Simulation summary

When orthorhombic Nb₂Ta₃Si₅ in Immm is calculated with optB88-vdW, the density of states within about 0.4 eV of the Fermi level is 0.628 states/eV per atom.

When monoclinic HfSi₂ in C2/c is calculated with r²SCAN, the density of states within about 0.4 eV of the Fermi level is 0.225 states/eV per atom.

When the point defect O_C (next to 2 Hf, 2 Nb and 2 Ta) in orthorhombic Nb₂TaHfC₄ in Cmmm (25% O doping) is calculated with GGA-PBEsol, the density of states within about 0.4 eV of the Fermi level is 0.299 states/eV per atom.

We ran GGA-PBE on a neutral Li interstitial in CSi9 in I-4m2 (50-atom cell) and found that its density of states within about 0.4 eV of the Fermi level is 0.096 states/eV per atom.

When orthorhombic TiSc₂N₃ in Immm is calculated with BLYP, the density of states within about 0.4 eV of the Fermi level is 0.249 states/eV per atom.

When the neutral point defect Vac_Mo (site 1 of 2) in trigonal Mo₃VN₄ in P-3m1 (periodic cell with 32 atoms) is calculated with RPBE, the density of states within about 0.4 eV of the Fermi level is 0.453 states/eV per atom.

We ran r²SCAN on the neutral point defect V_Ni in cubic Ni₂Mn₃Si in Fd-3m (periodic cell with 24 atoms) and found that its density of states within about 0.4 eV of the Fermi level is 0.429 states/eV per atom, its spin polarisation near the Fermi level is -5.73 %, its net spin moment of the cell is 45.99 μB and its largest spin moment on one atom is 3.656 μB.

When vanadium incorporated on the Ti sublattice in trigonal AlTi in P-3m1 (sublattice concentration 1/18) is calculated with GGA-PBE, the density of states within about 0.4 eV of the Fermi level is 0.835 states/eV per atom.

We ran rev-vdW-DF2 on the point defect Bi_Sn in hexagonal MoSnSe₄ in P-6m2 (sublattice concentration 1/4) and found that its density of states within about 0.4 eV of the Fermi level is 0.360 states/eV per atom.

We ran WC on the point defect Cr_Fe in tetragonal NiFe₂ in I4/mmm (biaxial ε_∥ = -2% on (001), 25% Cr) (remark: doubtful) and found that its density of states within about 0.4 eV of the Fermi level is 0.991 states/eV per atom, its spin polarisation near the Fermi level is -37.68 %, its net spin moment of the cell is 5.369 μB and its largest spin moment on one atom is 2.279 μB.

We ran GGA-PBE on the neutral point defect V_N in hexagonal TiN in P6₃/mmc (periodic cell with 36 atoms) and found that its density of states within about 0.4 eV of the Fermi level is 0.384 states/eV per atom.

We ran GGA-PBEsol on the neutral point defect Pbᵢ in tetragonal PbCa₆Sr in P4/mmm (periodic cell with 32 atoms) and found that its density of states within about 0.4 eV of the Fermi level is 0.865 states/eV per atom.

When the point defect Ag_Ni (site 2 of 3) in monoclinic PtNi₃Si₄ in Pm (sublattice concentration 1/12) is calculated with GGA-PBEsol, the density of states within about 0.4 eV of the Fermi level is 0.298 states/eV per atom.

When Hf6ZrC7 in R-3m is calculated with GGA-PBEsol, the density of states within about 0.4 eV of the Fermi level is 0.153 states/eV per atom.

When orthorhombic TaTi₃Si₈ in C222 is calculated with r²SCAN, the density of states within about 0.4 eV of the Fermi level is 0.261 states/eV per atom.

We ran rev-vdW-DF2+U on orthorhombic WNbTa₂O₈ in Imm2 and found that its density of states within about 0.4 eV of the Fermi level is 0.394 states/eV per atom.

When a neutral Te-on-Se antisite (site 1 of 3) in Nb2Se3Te in P3m1 (under +1% of biaxial strain in the (0001) plane, 24-atom cell) is calculated with LDA, the density of states within about 0.4 eV of the Fermi level is 0.674 states/eV per atom.

We ran LDA on a nanosheet of MoTaSe₃S and found that its density of states within about 0.4 eV of the Fermi level is 0.513 states/eV per atom and its energy of mixing from TaMoSe4 and TaMoS4 as such sheets is -10.59 meV/atom.

We ran GGA-PBE on cubic SnGe in F-43m and found that its density of states within about 0.4 eV of the Fermi level is 0.077 states/eV per atom, its shear modulus (Hill average) is 28.56 GPa, its Young's modulus (Hill average) is 70.82 GPa, its elastic constant C11 is 73.18 GPa, its elastic constant C12 is 31.43 GPa and its elastic constant C44 is 35.23 GPa.

When the point defect C_P in trigonal Ga₂NP in P3m1 (sublattice concentration 1/9) is calculated with GGA-PBEsol, the density of states within about 0.4 eV of the Fermi level is 0.100 states/eV per atom.

When cubic Mn in Fm-3m is calculated with LDA, the density of states within about 0.4 eV of the Fermi level is 1.393 states/eV per atom, the shear modulus (Hill average) is 146.4 GPa, the Young's modulus (Hill average) is 385.0 GPa, the elastic constant C11 is 474.9 GPa, the elastic constant C12 is 283.0 GPa and the elastic constant C44 is 194.3 GPa. In the lab, Mn (I-43m) shows a Young's modulus of 200 GPa (293 K). In the lab, Mn (α, cubic, I-43m) shows a shear modulus of 78 GPa.

When the neutral point defect V_C (site 2 of 3) in trigonal Si₅C₃Ge₂ in P3m1 (periodic cell with 30 atoms) is calculated with GGA-PBE, the density of states within about 0.4 eV of the Fermi level is 0.208 states/eV per atom.

When monoclinic Ni₂PdZrSi₄ in Pm is calculated with GGA-PBE, the density of states within about 0.4 eV of the Fermi level is 0.422 states/eV per atom.

When the point defect Ti_Hf in trigonal ZrHfSe₂Te₂ in P-3m1 (sublattice concentration 1/4) is calculated with vdW-DF (remark: doubtful), the density of states within about 0.4 eV of the Fermi level is 0.283 states/eV per atom.